DFT results

Mg2Cd2AsSe2I [P1]; HLE17; calculated band gap 1.9 eV
Fe1 Si2 Zr2 (010) [C2/m], 7.7-Å-thick slab; HSE06; work function 4.0 eV
TaNbN2 [P-3m1]; SevenNet-l3i5 (machine-learned potential); bulk modulus 322 GPa
F5 Ni1 Y1 (110) [C2/c], 10.1-Å-thick slab; HSE06 (remark: not the ground state); mean distance to the nearest neighbour 2.019 Å; distance between the film's outermost nuclei 8.308 Å; shortest distance between two atoms 1.892 Å